Simulation summary

Compound	Symmetry	System	Theory	CQ(¹¹⁵In) [MHz]	N↑ − N↓ in the atom's Voronoi cell [electrons]
bixbyite indium oxide	Ia-3	ruthenium replacing indium, charge +1, spin 1, on the In site with 6 O at a mean 2.18 Å, about Ci symmetry, nucleus: In with 6 O at 2.11 to 2.22 Å, 3.83 Å from the atom with the most spin, mean of 2 alike	DD-PBE0 on HSE06 geometries	-141	0.003